DFT results

Within GAM, a neutral missing indium atom (v(In)) (site 3 of 3) in In3Ga3AsSb5 (space group P3m1) (pure-element reservoirs, 36-atom supercell) is found to have a formation energy of 1.62 eV.